Simulation summary

alpha-Co, substitutional Ni atom; GGA-PBEsol; solute local moment 0.7 Bohr magnetons; difference in total spin moment between the defective and perfect supercells, M(defect) − M(perfect) -0.7 Bohr magnetons
Ni, substitutional Pt atom; GGA-PBEsol; solute local moment 0.3 Bohr magnetons; difference in total spin moment between the defective and perfect supercells, M(defect) − M(perfect) -0.4 Bohr magnetons